1. SiHI2 adsorbed on Ru/Si-terminated CsCl-type RuSi(110) precovered with 14.4 F per nm², 0.97 nm² cell: rev-vdW-DF2 (remark: the surface itself rearranges; the layer rearranges into a lower form than its reference; an adsorbed state may be short-lived; the layer has a lower arrangement that the search missed; the search may have missed a lower arrangement of the layer; may include a further rebuilding of the surface; the layer is metastable) shortest bond from adsorbate I to surface Ru 2.88 Å, shortest bond from adsorbate I to surface Si 3.09 Å, shortest bond from adsorbate Si to surface Ru 2.49 Å, shortest bond from adsorbate Si to surface Si 2.76 Å, longest I-Si bond length within the adsorbate 2.55 Å, Si-H bond length within the adsorbate 1.48 Å